Simulation summary

InLuNSc₂ (P4/mmm) by r2SCAN meta-GGA → DOS within ~0.2 eV of E_F 0.453 states/eV per atom, orientationally averaged unscreened plasma frequency 3.040 eV, intraband plasma energy for polarisation parallel to the basal plane 3.046 eV, bare c-axis plasma frequency ω_p,c 3.028 eV, mean ρ_0 × λ over crystal directions 20.48 10⁻¹⁶ Ω m², resistivity–mean free path product in the basal plane 20.18 10⁻¹⁶ Ω m²
Al₂SiTi (I4/mmm) by r2SCAN meta-GGA → E_form -0.42 eV/atom
cinnabar-type mercury selenide (P3₂21), +3% (112̄0) biaxial strain, out-of-plane dimension fixed by HSE06+D3(BJ) → calculated E_gap 1.48 eV; vs lab value: unstrained HgSe (F-43m): band gap 0.0 eV (zero-gap material)
ZrRhPtPd (Pmmm) by DFT-LDA → V/N 15.2 A^3/atom
Ag2ZnSiS4 (Pc), -1% uniaxial strain along [001] by HSE06 hybrid DFT → lowest optical phonon frequency at Γ (imaginary shown as negative) 37.52 1/cm
Cu₂LiS₃SeV (Cm) by DFT (PBEsol) (remark: doubtful) → electron effective mass 2.68 mₑ
ordered Hf₀.₅Ti₀.₅Al₃ (P4/mmm) by PBEsol+SOC → calculated E_gap 0.00 eV
PbSn₂Ta₉ (C2/m) by SOGGA → E_form 0.05 eV/atom
ordered Ga₀.₅Al₀.₅P (P3m1), +3% [112̄0] uniaxial strain, lateral dimensions fixed by r2SCAN meta-GGA → strain energy E_s 9.008 meV atom⁻¹, axial stress under uniaxial loading (tensile positive) 4.691 GPa
BaCa₂Mg (P4/mmm) by DFT (PBEsol) → DOS within ~0.2 eV of E_F 1.364 states/eV per atom, average Fermi velocity 2.541 10⁵ m/s, shear modulus (VRH average) 9.22 GPa, Hill-averaged Young's modulus 23.22 GPa, elastic stiffness coefficient c11 27.73 GPa, elastic stiffness coefficient c12 3.97 GPa
ordered CsMgP₀.₅As₀.₅ (P4mm) by DFT (PBEsol) (remark: doubtful) → relative permittivity ε_r (electronic contribution, averaged over directions) 7.088, polarization-averaged long-wavelength refractive index 2.662
NSc₃Si (P4/mbm) by HSE06 hybrid DFT → DOS within ~0.4 eV of E_F 0.604 states/eV per atom
ilmenite-type magnesium titanate, +3% (112̄0) biaxial strain, out-of-plane dimension fixed by DFT (PBEsol) → static ε_r 22.4; vs lab value: unstrained MgTiO3 (R-3): static permittivity 17 (ceramic, at 1 MHz)
half-Heusler LiZnAs (F-43m), at 1.5 GPa by PBEsol+D3(BJ) → calculated E_g^dir 1.046 eV; vs lab value: LiZnAs (F-43m) at ambient pressure: band gap 1.51 eV
GaPSSe₃ (P1) by HSE06 hybrid DFT → calculated E_g^dir 2.994 eV
FeAl (iron monoaluminide) (Imma), +3% (001) biaxial strain, out-of-plane dimension fixed by DFT (PBEsol) → lowest optical phonon frequency at Γ (imaginary shown as negative) 154.3 1/cm
S₂SeY₂ (Immm) by HSE06 hybrid DFT → calculated E_gap 2.77 eV
W2TiSiC4 (P3m1), -1% biaxial strain in the (0001) plane by PET-MAD-S 1.6 (machine-learned potential) → strain energy E_s 1.828 meV atom⁻¹, average in-plane stress (tensile positive) -2.431 GPa
ordered PbS₀.₂₅Te₀.₇₅ (C2/m), -0.75% uniaxial strain parallel to [010] by DFT (PBEsol) → V/N 31.2 A^3/atom
TiNb2Mo3 (Cmmm) by DFT (PBEsol) → incompressibility 216 GPa
S₂Se₂SnZr (Pm) by r2SCAN+rVV10 → mean distance between the zirconium site and the 6 closest atoms 2.647 Å
AuCNb₂ (R3̄m), +1.5% (101̄0) biaxial strain, out-of-plane dimension fixed by DFT-LDA → DOS within ~0.2 eV of E_F 0.487 states/eV per atom, average Fermi velocity 4.823 10⁵ m/s, strain energy E_s 10.43 meV atom⁻¹, average in-plane stress (tensile positive) 7.456 GPa
AlBN₂ (R3m), +1.5% [0001] uniaxial strain, lateral dimensions fixed by r2SCAN meta-GGA → calculated E_g^dir 4.387 eV
As₃Cd₂NSn₂ (C2) by SOGGA (remark: without LO-TO splitting) → maximum zone-center phonon frequency (no LO-TO splitting) 537 1/cm